{"formula": "orthorhombic intermetallic LaAu", "sg": "#63", "case": "r²SCAN meta-GGA geometry, axes labelled b, c, a from longest to shortest", "xc": "r2SCAN + spin-orbit coupling", "G/A (ballistic) across (111) [×10¹⁵ S/m²]": 0.439}